DFT results

tetragonal Hf2TiNi4Sb4 (I-42m)
functional: HSE06 + spin-orbit coupling
thermoelectric power of the undoped crystal at 600 K: 25 μV/K
thermoelectric power of the undoped crystal at 900 K: -10 μV/K

M-type TbTaO4, T = 300 K
functional: r2SCAN meta-GGA
upper cut-off frequency enclosing 50% of the integrated spectral thermal conductivity κ(ω) for 100 nm grains: 87 cm^-1
upper cut-off frequency enclosing 90% of the integrated spectral thermal conductivity κ(ω) for 100 nm grains: 362 cm^-1